HSE06-D3(BJ)//r2SCAN+rVV10 gives the reaction O-Co(C5H5)* + NH3 → O-Co(NH2)* + CpH (co-reactant's ligand exchange; following O-H* + CoCp2 → O-Co(C5H5)* + CpH; the grafted Co is bonded to one O and one OH of the surface) on α-cristobalite SiO2(101) with 4.9 single silanols per nm² (1.63 nm² cell) (remark: not checked against measurements; its electronic state is in doubt; the reference surface isn't in its lowest form) an E_ads of the unreacted molecule (negative = bound) of -1.24 eV, a reaction energy after desorption of the gaseous product, relative to the separated reactants of 0.90 eV, an E_rxn at the most stable site found (separated products vs. separated reactants) of 0.42 eV and a reaction energy ΔE, separated reactants → adsorbed products (before desorption) of 0.34 eV.